Computed values

compound	symmetry	system	method	formation energy [eV/atom]
Ag5Al	Cmmm	no spin	r2SCAN	0.0
CuZn3Fe8O16	C2	-	r2SCAN+U	-1.6